First-principles data

reaction Mo((CH3)3CN)2Cl2(g) + 1/5 H2O(g) → Mo(s) + 2 CH3C(CH3)NH(g) + 3/5 CH3CCH(g) + 1/5 CO(g) + 2 HCl(g) | RPBE//rev-vdW-DF2 (remark: this method missed its lab check, putting depositions too far uphill) | ΔE_rxn (electronic): 3.65 eV | Gibbs free energy of reaction at 200 °C and 1 bar partial pressure of each gas: 0.55 eV | Gibbs free energy of reaction at 300 °C and 1 bar partial pressure of each gas: -0.02 eV | Gibbs free energy of reaction at 400 °C and 1 bar partial pressure of each gas: -0.58 eV
the reaction Ru(tmm)(CO)3(g) + 11 O3(g) → Ru(s) + 4 CO2(g) + 3 CO(g) + 11 O2(g) + 3 H2O(g), tmm: trimethylenemethane | RPBE//rev-vdW-DF2 (remark: this method missed its lab check, putting depositions too far uphill) | ΔE_rxn (electronic): -36.82 eV | Gibbs free energy of reaction at 200 °C and 1 bar partial pressure of each gas: -42.98 eV | Gibbs free energy of reaction at 300 °C and 1 bar partial pressure of each gas: -44.28 eV | Gibbs free energy of reaction at 400 °C and 1 bar partial pressure of each gas: -45.54 eV